First-principles data

## NH4BPO4F (space group P213), holes
r2SCAN + SOC results
remark: The holes are so heavy that they may hop rather than move in bands, which the calculation assumes
thermopower S with 1e+18 carriers/cm³ at 600 K: 844 μV K⁻¹
thermopower S with 1e+19 carriers/cm³ at 600 K: 646 μV K⁻¹
thermopower S with 1e+20 carriers/cm³ at 600 K: 447 μV K⁻¹
thermopower S with 1e+21 carriers/cm³ at 600 K: 246 μV K⁻¹

## TaCu2AgSe4 (space group P-42m, no. 111)
r2SCAN+rVV10 results
Ag-projected mean phonon frequency: 90 cm^-1
Cu-projected mean phonon frequency: 141 cm^-1
Ta-projected mean phonon frequency: 157 cm^-1
Se-projected mean phonon frequency: 165 cm^-1